DFT results

At the HISS level, a single H trapped at an O vacancy in amorphous In–W–O with an In:W cation ratio of 14:1 (n-type limit (EF at the CBM), references ½O2 and ½H2) (remark: a learned potential made the glass; not checked against measurements; single trapped electrons weren't searched, and may be lower in hybrids; some of its traps are shallow in r2SCAN, and may ionise in a larger cell; at some sites another trap is over 1 eV lower) shows a std. dev. of formation energy over sites, q = -1 of 0.69 eV.
At the DD-PBE0 level, H interstitial in an amorphous In-Sn mixed oxide (In:Sn = 5:1 by moles of metal) (electron chemical potential at the CBM, ½H2 as the reservoir) (remark: a learned potential made the glass; not checked against measurements) shows a std. dev. of formation energy over sites, q = +1 of 0.22 eV and a standard deviation of E_form across sites for q = -1 (only the hydride included at q = -1) of 0.42 eV.
At the HISS level, hydrogen-occupied oxygen vacancy (one H) in a-In-Hf-Zn-O, metal atomic ratio In:Hf:Zn = 3:1:2 (n-type limit (EF at the CBM), references ½O2 and ½H2) (remark: a learned potential made the glass; not checked against measurements) shows a std. dev. of formation energy over sites, q = +1 of 0.27 eV.
According to DD-PBE0, substitutional H on an O site in amorphous In-Ga-Sn-Zn oxide, In:Ga:Sn:Zn = 2:1:1:2 (n-type limit (EF at the CBM), references ½O2 and ½H2) (remark: a learned potential made the glass; not checked against measurements) has a std. dev. of formation energy over sites, q = +1 of 0.49 eV.